wurtzite AlN in P63mc, Y on Al's site next to interstitial N; HSE06; E(0/-) - E_VBM 2.62 eV; E_CBM - E(0/-) 2.98 eV; E(-/3-) - E_VBM 4.83 eV; E_CBM - E(-/3-) 0.77 eV
Sc₃GaTe₆ in Cmc2₁, #36, point defect Ga(Te), site 4a at 0 0.46 0.8; r2SCAN+rVV10 with HSE06 band edges (remark: further charges may be stable); E(3+/+) - E_VBM 0.15 eV; E_CBM - E(3+/+) 0.90 eV; E(+/0) - E_VBM 0.78 eV; E_CBM - E(+/0) 0.27 eV; E(0/-) - E_VBM 0.84 eV; E_CBM - E(0/-) 0.21 eV